Calculated properties

Au3Ag3Sn2 (space group Pmm2), P = 2.5 GPa by DFT (PBEsol) -> lattice constant a 2.999 Å, unit-cell parameter b 9.323 Å, c-axis length 5.263 Å, mass density 13.00 g/cc, average nearest-neighbour interatomic distance 2.859 Å, minimum first-shell coordination distance d_min of Sn 2.971 Å
Ba2BiTaO6 (space group R-3), +1.6% biaxial strain in the (10-10) plane by PET-OMAD-S+D3(BJ) (machine-learned potential) (remark: doubtful: the cells may differ in a second way, such as a distortion that only some of them made, so their differences needn't come from the stated change) -> strain energy per atom 1.137 meV/atom, mean in-plane stress (negative in compression) 1.871 GPa
ZnSbBiO (space group P4/nmm), P = 3 GPa by DFT-LDA -> density of electronic states g(E) within roughly 0.2 eV on either side of the Fermi level 0.267 states/eV per atom
Ge3SSe5, 2D slab by DFT-LDA -> density of electronic states g(E) within roughly 0.2 eV on either side of the Fermi level 0.287 states/eV per atom
titanium orthosilicate (space group F-43m) by SCAN (remark: doubtful) -> directionally averaged hole effective mass (harmonic mean) 1.661 mₑ
KLiTa2O6 (space group R3) by DFT (PBEsol) (remark: doubtful) -> directionally averaged hole effective mass (harmonic mean) 1.907 mₑ
Ga2CO (space group P3m1) by SevenNet-l3i5 (machine-learned potential) -> second-order elastic constant C44 50.99 GPa, Poisson's ratio (Voigt–Reuss–Hill average) 0.323, polycrystalline longitudinal sound velocity 6.148 km s⁻¹, S-wave velocity of the polycrystalline material 3.141 km s⁻¹, θD^el 447.6 K
Pt3In3Ga2 (space group Pmm2) by DFT (PBEsol) -> volume 19.4 Å³/atom